Calculated properties

Q: What does harmonic transition-state theory on rev-vdW-DF2 give for the reaction MoOF<sub>4</sub>* + Zn* → MoOF<sub>3</sub>* + ZnF* on Mo(110) precovered with 14.3 Zn per nm² (simulation cell of 1.12 nm² in the surface plane) (remark: this method missed its lab check on clean surfaces' barriers; the barrier may be too low, as DFT didn't follow the whole path; DFT didn't follow the whole path; may be too fast, as any rise to the separated fragments isn't counted)?
A: The log10 of the forward rate constant in s⁻¹ (200 °C, per site at unit coverages) is 12.1, the log10 of the forward rate constant in s⁻¹ (300 °C, per site at unit coverages) is 12.2 and the log10 of the forward rate constant in s⁻¹ (400 °C, per site at unit coverages) is 12.3.

Task: estimate the ωB97M-V//r2SCAN+rVV10 result for the reaction Ge-H* + SiH3(NiPr2) → Ge-SiH3* + HNiPr2 (ligand exchange on a hydrogen-ended surface) on Ge(111), with one H on each top Ge atom (1.25 nm² cell) (remark: not checked against measurements; a lower path may exist).
Answer: activation barrier (from the adsorbed state) 0.86 eV, transition-state energy (relative to the separated reactants) 0.31 eV, reverse barrier (from the adsorbed products) 0.62 eV and overall barrier (largest rise from any state to a later one, desorption included) 0.86 eV

Q: What does optB88-vdW on rev-vdW-DF2 geometries give for an ordered monolayer of the phosphonic acid C10H6F17O3P (R-PO(OH)2 → RPO3H* + H*, R = 1H,1H,2H,2H-perfluorodecyl, H* on a surface anion) on clean GaN(10-10) surface (areal density 2.03 nm⁻², 1-molecule supercell) (remark: this kind of calculation missed its lab check; such changes were mostly too negative; protons moved, so the layer isn't quite the equation's product)?
A: The change in work function on coating (the step in the vacuum level, with no band bending) is 0.61 eV.

Q: What does DD-RSH-CAM give for titanium at the silicon position in tetragonal GeSi<sub>3</sub> [P-4m2] (ordered alloy, host site 2g (neighbors: 2 × Si, 2 × Ge, ⟨d⟩ = 2.38 Å))?
A: The displacement of the Ti atom from the lattice site (charge 0) is 0.01 Å.

Task: estimate the r2SCAN molecular dynamics result for the recoil ejection of InF from the surface of amorphous InGaZnO<sub>4</sub> slab, bare before O was replaced by 2 F at 7.7 per nm² (kick along the outward normal to the group InF as a whole with ligands that it shared with its neighbours, which has 2 In-O, 3 In-F and 1 F-Zn bonds to the surface and whose In lies 1.78 Å below the highest atom, 1.16 nm² cell at 0 K, one trajectory after a recoil of 9.486 eV, the departing fragment being the kicked atoms with any ligands that hung on them, less any that have broken away) (remark: may be off, as the trajectory didn't conserve energy well; a learned potential made the glass).
Answer: force pulling the departing fragment back (at 15.22 fs) 4.19 eV/Å, force pulling the departing fragment back (at 31.8 fs) 2.85 eV/Å, force pulling the departing fragment back (at 48.55 fs) 2.44 eV/Å, force pulling the departing fragment back (at 66.69 fs) 2.77 eV/Å, force pulling the departing fragment back (at 90.94 fs) 2.41 eV/Å and force pulling the departing fragment back (at 121.6 fs) 0.43 eV/Å

Task: estimate the r²SCAN result for an In atom (bonded to 6 O; 3.37 Å from the defect) at interstitial H (charge +1; as a hydroxyl; nearest metals Zn at 2.4 Å, Zn at 2.5 Å, Zn at 2.6 Å, Zn at 2.7 Å and In at 2.7 Å) in non-crystalline In-Zn oxide of metal composition In:Zn = 1:2 (remark: such values missed their lab check, which had only other elements; a learned potential made the glass).
Answer: quadrupole coupling C_Q of ¹¹⁵In 272 MHz and field-gradient asymmetry η 0.42

Task: estimate the optB88-vdW on rev-vdW-DF2 geometries result for an ordered monolayer of the amine C8H19N (R-NH2 → RNH2*, R = octyl) on bare SnO<sub>2</sub>(110) in the rutile structure (areal density 3.11 nm⁻², 2-molecule supercell) (remark: this kind of calculation missed its lab check; sensitive to the slab's thickness; such changes were mostly too negative).
Answer: change in work function on coating (the step in the vacuum level, with no band bending) -2.46 eV

Task: estimate the r2SCAN+rVV10 on rev-vdW-DF2 geometries result for an ordered monolayer of the silanetriol C8H20O3Si (O-H* + R-Si(OH)3 → O-Si(OH)2R* + H2O, R = octyl) on Si(111), with one OH on each top Si atom (areal density 3.91 nm⁻², 2-molecule supercell) (remark: not checked against measurements; the silanes aren't cross-linked).
Answer: reaction energy per molecule (from the uncoated surface and the gas, negative if favourable) -1.43 eV

Task: estimate the PW6B95-D3(BJ)//ωB97X-D3(BJ) result for Zr(N(CH<sub>3</sub>)<sub>2</sub>)4 + Si<sub>2</sub>H<sub>6</sub> → Zr(N(CH<sub>3</sub>)<sub>2</sub>)3(SiH<sub>3</sub>) + SiH<sub>3</sub>N(CH<sub>3</sub>)<sub>2</sub> (silylation, gas phase) (remark: not checked against measurements).
Answer: reaction enthalpy at 298 K 28.5 kJ/mol

Q: What does r2SCAN+rVV10 on r2SCAN geometries give for cleavage through a sheet of Zn on Rh sites in the (111) plane of cubic rhodium [Fm-3m] (Zn coverage 4.0 atoms nm⁻² or 1 per 4 primitive 1×1 cells, no net cell charge, cleavage through a 2.19 Å interlayer gap) (remark: the same calculation in r2SCAN missed its lab check; r2SCAN probably overstates the clean faces' magnetism)?
A: The change in the relaxed work of separation per Zn atom (its segregation energy from the crystal to the new surface, negative if it embrittles) is -0.41 eV and the relative change in the relaxed work of separation (from the pure crystal's) is -5.0 %.

Q: What does r²SCAN give for Mg on In's site next to Si on In's site in bixbyite In2O3 [Ia-3] (charge 0, C1 symmetry, local vibrational mode: the 6th highest of 6 found about its light atoms, in a phonon gap) (remark: the structure may be metastable in r2SCAN; further local modes may be missing; may lie within the host's longitudinal optical band)?
A: The share of the mode's kinetic energy (on an O 2.14 Å from the defect's Mg) is 0.04, the share of the mode's kinetic energy (on an O 2.12 Å from the defect's Mg) is 0.04, the share of the mode's kinetic energy (on an O 1.69 Å from the defect's Si, the lower in share of 2 such) is 0.03, the share of the mode's kinetic energy (on an O 2.11 Å from the defect's Mg) is 0.02 and the share of the mode's kinetic energy (on an O 2.06 Å from the defect's Mg) is 0.02.

Q: What does ωB97M-V/SMD//B3LYP-D4 give for the second transition state in the aqueous cleavage of the Si-N bond of Si(NH2)2(OH)-N(SiH3)2 (a cluster model of silicon nitride) by HF with HCl (3 further explicit waters, etchant at 1 mol/L, its parts already together, associative path; at this point: H transfer)?
A: The Si-N Wiberg bond order (bond to the leaving group) is 0.69, the intrinsic atomic orbital charge on the central Si is 1.82 e and the intrinsic atomic orbital charge on the leaving N is -1.34 e.

Q: What does r²SCAN give for cubic Cu-Be compound CuBe [Pm-3m] (fully relaxed (110)[001] shear deformation) (remark: past the first instability in r2SCAN)?
A: The strain normal to the plane (at 14% shear strain) is 3.4 %, the strain normal to the plane (at 17.5% shear strain) is 4.8 %, the strain normal to the plane (at 21% shear strain) is 6.3 %, the strain normal to the plane (at 24.5% shear strain) is 7.9 % and the strain normal to the plane (at 28% shear strain) is 9.3 %.

Task: estimate the r2SCAN+rVV10 result for a single Co adatom at an A step (with a square microfacet) of Re(0001) (remark: functionals disagree on its spin).
Answer: energy at the step's foot relative to the terrace -0.901 eV

Q: What does r²SCAN give for an In atom (neighbours O at 2.05, 2.22, 2.22, 2.23 and 2.60 Å; H at 1.88 Å; nearest metal In at 3.18 Å; 1.88 Å from the defect) at an O vacancy holding one H (charge +1; as H on metal; the missing O was bonded to 3 In and 1 Zn; nearest metals In at 2.1 Å, In at 2.2 Å, In at 2.5 Å, Zn at 2.7 Å and In at 3.6 Å) in amorphous In-Zn oxide (In:Zn = 2:1) (remark: such values missed their lab check, which had only other elements; a learned potential made the glass; includes a lasting rearrangement of the glass)?
A: The quadrupole coupling C_Q of ¹¹⁵In is -251 MHz and the field-gradient asymmetry η is 0.36.

Task: estimate the HSE06 on r2SCAN geometries result for an O atom (bonded to 3 Ga at 1.88 to 1.91 Å) (the lower in coupling of 2 such) in non-crystalline In-Ga oxide of metal composition In:Ga = 1:5 (pristine, quenched model 5) (remark: such values missed their lab check; a learned potential made the glass).
Answer: quadrupole coupling C_Q of ¹⁷O 6.03 MHz

Task: estimate the r2SCAN+rVV10 result for the band of the O-H stretch of hydrogen-bonded OH bonded to three Al (the highest in wavenumber of 3 such; one mode per cell) at the reacting site after the step O-H* + SiMe3(NMe2) → O-SiMe3* + HNMe2 on hydroxylated α-Al2O3(1-102), with 4.1 terminal OH and 4.1 bridging OH per nm² (1.2 nm² cell) (remark: the product may have lower forms).
Answer: mean length of the stretching bonds 1.005 Å, Cartesian force constant between the bond's two atoms (along the bond) 31.2 eV/Å² and hydrogen-bond length from H to O 1.69 Å

Task: estimate the HISS result for F on O's site in amorphous In-Ga-Zn oxide (In:Ga:Zn = 2:3:1) (at an O site originally bonded to Ga at 1.86 Å, Ga at 1.87 Å, In at 2.30 Å) (remark: a learned potential made the glass; not checked against measurements; one site in one model; one of its charges may have a lower form; includes a lasting rearrangement of the glass).
Answer: transition level below conduction band (+1/-1) -0.30 eV

Task: estimate the ωB97M-V/SMD//B3LYP-D4 result for the aqueous cleavage of the Si-O bond of Si-OH at a corner of the cage Si4O6, whose other corners bear H (a cluster model of SiO2) by water (helped by H3PO4) (plus 3 explicit H2O, etchant conc. 1 M, proceeding associatively) (remark: this method missed its lab check; a structure keeps a stray imaginary mode).
Answer: Gibbs energy of the second intermediate relative to the separated reactants (adduct, 25 °C) 58.9 kJ/mol

Q: What does r2SCAN on HSE06 geometries give for calcium at the gallium position adjacent to indium at the gallium position in β-gallium oxide [C2/m] (charge +1, spin 1, on the Ga site with 6 O at a mean 2.00 Å and the Ga site with 6 O at a mean 2.00 Å, about C1 symmetry)?
A: The net spin on all the Ca atoms is -0.01 electrons, the net spin on all the Ga atoms is -0.04 electrons, the net spin on all the In atoms is 0.00 electrons and the net spin on all the O atoms is 2.04 electrons.

Task: estimate the HSE06 ΔSCF on r2SCAN+rVV10 geometries result for an O atom (bonded to C; one of 5 alike) of intact adsorbed W(CO)6 on monoclinic ZrO<sub>2</sub>(-111) hydroxylated to 4.5 bridged OH groups/nm² (at a coverage of 0.75/nm²) (remark: its lab check passed, but had no case like this).
Answer: core-level O 1s binding energy (from the vacuum level of the adsorbate-free surface, calibrated to one measured line) 539.06 eV and core-level O 1s binding-energy shift (relative to the substrate's own line) 4.42 eV

Q: What does PBEsol ΔSCF on r2SCAN+rVV10 geometries give for a surface Ta atom (bonded to 10 Ta, and to Ta of the adsorbate; 0.3 Å below the adsorbate-free surface's top heavy atom) beside the adsorbed product of the step TaCl5 → TaCl4* + Cl* on bare Ta(110) (coverage 0.81 per nm²) (remark: its lab check passed, but had no case like this; the product may have lower forms)?
A: The core-level Ta 4f7/2 binding energy (from the Fermi level, calibrated to one measured line) is 21.34 eV and the core-level Ta 4f7/2 binding-energy shift (relative to the substrate's own line) is -0.23 eV.

Q: What does TASK give for Mg substituting for Ga together with added H near the amorphous SiO<sub>2</sub>/amorphous InGaZnO<sub>4</sub> interface (structural model 2) (in the amorphous InGaZnO<sub>4</sub>, 3.9 Å away from interface 1) (remark: one site in one model; one charge is only metastable; the glass itself may hold the carrier; involves a charge at which the stack's own anions bond to each other; the same calculation in HSE06 missed its lab check)?
A: The transition level above valence band of amorphous InGaZnO4 (+2/+1) is -0.02 eV and the transition level above valence band of amorphous InGaZnO4 (+2/0) is -0.10 eV.

Q: What does transition-state theory on RPBE//r2SCAN+rVV10 give for the ligand transfer F* + WCl6 → Cl* + WFCl5, which hands Cl to a top Si atom (originally bonded to 3 O and 1 F) on (101) surface of α-cristobalite SiO<sub>2</sub> with 4.9 F/nm² (lateral cell area of 1.63 nm²) (remark: r2SCAN+rVV10 missed its lab check on barriers)?
A: The log10 of the rate of crossing the barrier in s⁻¹ (from the gas at 1 Torr, per free site, 150 °C) is -32.1, the log10 of the rate of crossing the barrier in s⁻¹ (from the gas at 1 Torr, per free site, 250 °C) is -26.0 and the log10 of the rate of crossing the barrier in s⁻¹ (from the gas at 1 Torr, per free site, 350 °C) is -21.8.

Task: estimate the HSE06 on r2SCAN geometries result for a Ga atom (bonded to 4 O; 3.88 Å from the defect) at an O vacancy with one H 3.6 Å away (charge -1; as H on metal; the missing O was bonded to 3 In and 1 Ga; the metals nearest to the vacant site are Zn at 1.5 Å, Ga at 1.6 Å, In at 2.5 Å, Zn at 2.8 Å and Zn at 3.5 Å) in amorphous mixed oxide of indium, gallium and zinc in the atomic proportions 3:1:2 (remark: such values missed their lab check; a learned potential made the glass; it may ionize in a larger cell; metals trap two of the electrons, and in HSE06 such forms are almost never as stable as charge +1).
Answer: quadrupole coupling C_Q of ⁷¹Ga 12.5 MHz

Task: estimate the PBEsol on r2SCAN geometries result for rhenium at the iridium position in orthorhombic iridium monosilicide [Pnma] (chemical potentials bounded by the elemental phases or spontaneous vacancy formation, competing compounds not considered) (remark: not checked against measurements).
Answer: solution energy (Ir-rich, Re from bulk Re) 1.35 eV and solution energy (Si-rich, Re from bulk Re) -0.11 eV

Task: estimate the HSE06-D3(BJ)//r2SCAN+rVV10 result for the etch step (*Ge)GeCl3 + H(g) → *Ge• + GeHCl3(g) (H• breaking the last Ge-Ge back bond; once the site has reacted with 2 Cl2) on Cl-terminated Si<sub>0.5</sub>Ge<sub>0.5</sub>(100)-(2×1) with one Cl per dimer atom (at a site with one Ge that starts bonded to Cl at 2.17, Cl at 2.17, Cl at 2.19 and Ge at 2.57 Å, whose 2.57 Å bond breaks, 1.22 nm² cell) (remark: this method missed its lab check on barriers; a lower path may exist; includes the strain of a crowded layer; may include the relief of strain in an etched pit; one random arrangement of the alloy; semilocal DFT tends to lower or remove radicals' barriers).
Answer: reverse barrier (from the adsorbed products) 3.47 eV

Q: What does detailed balance with unit sticking on rev-vdW-DF2 give for HF adsorbed on the Al/Ru-terminated RuAl(110) surface (remark: this method missed its lab check on binding energies)?
A: The log10 of the desorption rate constant in s⁻¹ (200 °C) is 11.3, the log10 of the desorption rate constant in s⁻¹ (300 °C) is 11.7 and the log10 of the desorption rate constant in s⁻¹ (400 °C) is 11.9.

Task: estimate the harmonic transition-state theory on rev-vdW-DF2 result for the dissociation step *Al(CH<sub>3</sub>)<sub>3</sub> → *Al(CH<sub>3</sub>)<sub>2</sub> + *CH<sub>3</sub> on F/Ru(0001) with 11.8 F atoms per nm² already on the surface (simulation cell of 1.02 nm² in the surface plane) (remark: this method missed its lab check on clean surfaces' barriers; it may split as it lands; no saddle, as the path falls straight to the products; may be too fast, as any rise to the separated fragments isn't counted).
Answer: log10 of the forward rate constant in s⁻¹ (200 °C) 13.0, log10 of the forward rate constant in s⁻¹ (300 °C) 13.1 and log10 of the forward rate constant in s⁻¹ (400 °C) 13.1

Q: What does r2SCAN+rVV10 give for an Au monomer at a close-packed step on W(110) (remark: the slab's magnetism may be an artefact)?
A: The distance to the nearest W atom (at the step's foot) is 2.65 Å, the Bader charge (at the step's foot) is -0.67 e and the magnitude of its Hirshfeld spin moment (at the step's foot) is 0.00 μB.

Task: estimate the ωB97M-V//ωB97X-D3(BJ) result for the product complex of the gas-phase protolysis Rh(MeCp)(chd) + CH3OH → Rh(CH3O)(chd) + MeCpH (singlet; MeCpH: 1-methylcyclopentadiene, chd: 1,3-cyclohexadiene) (remark: not checked against measurements).
Answer: enthalpy at 298 K relative to the separated reactants 93.9 kJ/mol

Q: What does r²SCAN give for the Si_Ga defect near the Al<sub>2</sub>O<sub>3</sub>/In<sub>0.5</sub>Ga<sub>0.5</sub>As(001) interface with cation termination (3.7 Å into the In<sub>0.5</sub>Ga<sub>0.5</sub>As from interface 1, its upper cation-terminated (001) face against Al<sub>2</sub>O<sub>3</sub>) (remark: one site in one model; one charge is only metastable; includes a wider rearrangement of the stack; the same calculation in HSE06 missed its lab check)?
A: The transition level above valence band of In0.5Ga0.5As (+1/0) is 0.96 eV, the transition level above valence band of In0.5Ga0.5As (+1/-1) is 0.88 eV and the transition level above valence band of In0.5Ga0.5As (0/-1) is 0.81 eV.